We ran r²SCAN on cubic AuBiSb (gold bismuth antimonide) (P2_13, cubic) and found that its shear modulus is 22.3 GPa and its Young's modulus is 61 GPa.

We ran r²SCAN+U+rVV10 on triclinic Ba2Ca5AgW8O32 (P1, triclinic) and found that its shear modulus is 30 GPa and its Young's modulus is 80 GPa.

When monoclinic Sr2BiInO6 (strontium bismuth indium oxide) (P2_1/c, monoclinic) is calculated with r²SCAN, the shear modulus is 65 GPa and the Young's modulus is 168 GPa.

When monoclinic GaAs3O9 (C2/c, monoclinic) is calculated with r²SCAN+U, the shear modulus is 36 GPa and the Young's modulus is 91 GPa.

When triclinic Ni8CrNb15O48 (nickel chromium niobium oxide) (P1, triclinic) is calculated with r²SCAN+U, the shear modulus is 77 GPa and the Young's modulus is 201 GPa.

We ran r²SCAN on orthorhombic Sr8Ca7PdO16 (strontium calcium palladium oxide) (Cmcm, orthorhombic) and found that its shear modulus is 60 GPa and its Young's modulus is 150 GPa.

We ran r²SCAN on tetragonal Nb4VSi3 (niobium vanadium silicide) (I4/mcm, tetragonal) and found that its shear modulus is 118 GPa and its Young's modulus is 296 GPa.

We ran r²SCAN+rVV10 on orthorhombic RbNaNi2RhPtAl2Si2 (Pmm2, orthorhombic) and found that its shear modulus is 26 GPa and its Young's modulus is 66 GPa.